{"formula": "RhInBr6", "sg": "C2", "case": "two-dimensional structure, 2 layers thick", "xc": "vdW-DF-cx", "remark": "doubtful", "hole effective mass (harmonic mean over directions) [m0]": 2.896}
{"formula": "InAg8Te6", "sg": "P1", "case": "middle pair", "xc": "PBEsol", "D(E) averaged from about 0.4 eV below to about 0.4 eV above E_F [states/eV per atom]": 0.294}
{"formula": "SnAg2BeTe4", "sg": "I-42m", "case": "copper at the silver position (Cu_Ag), on 1 of 8 sublattice sites", "xc": "PBEsol", "substitutional energy [eV]": -0.1}
{"formula": "cobalt metal", "sg": "P6/mmm", "case": "(0001) slab, 5.6 Å slab", "xc": "HSE06", "remark": "doubtful: the cells may be in different spin or electronic states, so their differences needn't come from the stated change", "magnetization M [μB/atom]": 1.9}